Calculated properties

[PBEsol ΔSCF on r²SCAN+rVV10 geometries] bare (100)-oriented copper surface, surface Cu atom (bonded to 8 Cu, and to C of the adsorbate; 0.1 Å above the adsorbate-free surface's top heavy atom) beside intact adsorbed pyridine, at a coverage of 0.99/nm² (remark: its lab check passed, but had no case like this): binding energy Eb of the copper 2p3/2 level with respect to the Fermi energy after calibration to one experimental line = 932.77 eV, Cu 2p3/2 binding energy shift relative to the substrate peak = -0.04 eV